## CaMgSi2P4 in I-4
r²SCAN results
average electronic part of the relative permittivity: 8.514
orientationally averaged refractive index in the long-wavelength limit: 2.918

## hexagonal NaAuI2 in P6_3/mmc, #194
GGA-PBEsol results
average electronic part of the relative permittivity: 3.501
orientationally averaged refractive index in the long-wavelength limit: 1.871
birefringence n∥ − n⊥ relative to the optic axis: 0.517

## cubic CsRbHfCl6 in F-43m, #216
r2SCAN+D3(BJ)-ATM results
average electronic part of the relative permittivity: 2.826
orientationally averaged refractive index in the long-wavelength limit: 1.681
birefringence n∥ − n⊥ relative to the optic axis: 0.000

## LiNbO3-type LiTaO3
r²SCAN results
average electronic part of the relative permittivity: 4.627
orientationally averaged refractive index in the long-wavelength limit: 2.151
birefringence n∥ − n⊥ relative to the optic axis: 0.009
experimental value: electronic permittivity = 4.73 (single crystal, at 500 nm, in the basal plane, square of index near 500 nm, not long-wavelength limit), refractive index = 2.176 (trigonal, at 633 nm), size of the birefringence = 0.002 (stoichiometric composition)

## rhombohedral K3Ag3Sb2 in R-3m, #166
GGA-PBEsol results
remark: doubtful
average electronic part of the relative permittivity: 9.408
orientationally averaged refractive index in the long-wavelength limit: 3.067

## rhombohedral Cd4BeTe5 in R3m, #160, +2% strain along [0001], no Poisson relaxation
GGA-PBEsol results
remark: doubtful
average electronic part of the relative permittivity: 8.764
orientationally averaged refractive index in the long-wavelength limit: 2.961

## Be3Zn3S5Se in P3m1, -1% biaxial strain in the (0001) plane
r2SCAN+D3(BJ) results
average electronic part of the relative permittivity: 5.350
orientationally averaged refractive index in the long-wavelength limit: 2.313
birefringence n∥ − n⊥ relative to the optic axis: 0.046

## tetragonal Cs2TeCl4I2 in I4/mmm, #139
r²SCAN results
average electronic part of the relative permittivity: 3.785
orientationally averaged refractive index in the long-wavelength limit: 1.946

## cubic RbKZn2F6 in Fm-3m, #225
GGA-PBEsol results
average electronic part of the relative permittivity: 2.481
average κL at 300 K: 2.228 W/mK
average lattice thermal conductivity of the isotopically pure crystal at 300 K: 2.233 W/mK
orientationally averaged refractive index in the long-wavelength limit: 1.575
birefringence n∥ − n⊥ relative to the optic axis: 0.000

## RhAl3S6 in R-3
GGA-PBEsol results
remark: doubtful
average electronic part of the relative permittivity: 11.39
orientationally averaged refractive index in the long-wavelength limit: 3.375

## hexagonal CsSrCO3F in P-6m2, #187, -0.75% equibiaxial strain in (11-20)
GAM results
average electronic part of the relative permittivity: 2.514
orientationally averaged refractive index in the long-wavelength limit: 1.585

## monoclinic Rb3Bi3Te2SSe3 in Cm, #8
r²SCAN results
average electronic part of the relative permittivity: 8.465
orientationally averaged refractive index in the long-wavelength limit: 2.909

## rhombohedral NaLa2TaO6 in R3, #146
GGA-PBEsol results
average electronic part of the relative permittivity: 4.455
orientationally averaged refractive index in the long-wavelength limit: 2.111
birefringence n∥ − n⊥ relative to the optic axis: -0.060

## monoclinic Sr4S3O in C2/m, #12
r²SCAN results
average electronic part of the relative permittivity: 4.271
orientationally averaged refractive index in the long-wavelength limit: 2.067

## LaAuS2O in P21
r2SCAN+D3(BJ) results
average electronic part of the relative permittivity: 6.491
orientationally averaged refractive index in the long-wavelength limit: 2.548

## H8PNF2 in F-43m
GGA-PBEsol results
average electronic part of the relative permittivity: 2.951
orientationally averaged refractive index in the long-wavelength limit: 1.718
birefringence n∥ − n⊥ relative to the optic axis: 0.000

## orthorhombic RbK2F3 in Immm, #71
r2SCAN+D3(BJ) results
average electronic part of the relative permittivity: 1.941
orientationally averaged refractive index in the long-wavelength limit: 1.393

## trigonal SrBeSbH in P3m1, #156
GGA-PBEsol results
average electronic part of the relative permittivity: 9.905
orientationally averaged refractive index in the long-wavelength limit: 3.147

## Zn3Ga2Se6 in R3
GGA-PBEsol results
remark: doubtful
average electronic part of the relative permittivity: 7.586
orientationally averaged refractive index in the long-wavelength limit: 2.754

## MgBeZnSe3 in P3m1, +2.4% shear strain between [1-100] and [0001]
N12 results
average electronic part of the relative permittivity: 5.834
orientationally averaged refractive index in the long-wavelength limit: 2.415

## monoclinic RbKTl2S2 in Pm, #6
r2SCAN+D3(BJ) results
average electronic part of the relative permittivity: 5.158
orientationally averaged refractive index in the long-wavelength limit: 2.271

## monoclinic GaAlP2 in C2/m, #12
GGA-PBEsol results
remark: doubtful
average electronic part of the relative permittivity: 12.05
orientationally averaged refractive index in the long-wavelength limit: 3.471

## tetragonal Na2Ca2AsP in P-4m2, #115
r2SCAN+D3(BJ) results
average electronic part of the relative permittivity: 5.525
orientationally averaged refractive index in the long-wavelength limit: 2.350
birefringence n∥ − n⊥ relative to the optic axis: 0.001

## cubic SrTiO3, +3.38% shear, axes [110] and [001]
PBEsol+U results
average electronic part of the relative permittivity: 5.638
orientationally averaged refractive index in the long-wavelength limit: 2.374
experimental value: unstrained SrTiO3 (Pm-3m): refractive index = 2.3853 (at 640 nm); unstrained SrTiO3 (perovskite, Pm-3m): electronic permittivity = 5.2

## monoclinic Ba2LaNbO6 in C2/m, #12
r2SCAN+D3(BJ)-ATM results
average electronic part of the relative permittivity: 4.494
orientationally averaged refractive index in the long-wavelength limit: 2.120

## orthorhombic Ca2CdTe2S in Immm, #71
r2SCAN+D4 results
average electronic part of the relative permittivity: 6.694
orientationally averaged refractive index in the long-wavelength limit: 2.587

## triclinic CsRbSb2STe3 in P1, #1
AK13 results
average electronic part of the relative permittivity: 5.162
orientationally averaged refractive index in the long-wavelength limit: 2.272

## Sc2YGaN4 in C2/m
GGA-PBEsol results
remark: doubtful
average electronic part of the relative permittivity: 10.23
orientationally averaged refractive index in the long-wavelength limit: 3.198

## triclinic InPO2S2 in P1, #1
EV93 results
average electronic part of the relative permittivity: 3.518
orientationally averaged refractive index in the long-wavelength limit: 1.876

## orthorhombic Cs3NbO2S2 in Imm2, #44
r²SCAN results
average electronic part of the relative permittivity: 2.905
orientationally averaged refractive index in the long-wavelength limit: 1.704

## coesite (SiO2), -1% equibiaxial strain in (010)
r2SCAN+D4 results
average electronic part of the relative permittivity: 2.552
orientationally averaged refractive index in the long-wavelength limit: 1.597
experimental value: unstrained SiO2 (coesite, C2/c): refractive index = 1.595 (at 589 nm, mean index, natural mineral); unstrained SiO2 (phase not stated): electronic permittivity = 2.37

## Cd2Zn3Se4Te in Imm2, on the lattice of Mg2Zn3Se4Te
r²SCAN results
remark: doubtful
average electronic part of the relative permittivity: 6.783
orientationally averaged refractive index in the long-wavelength limit: 2.604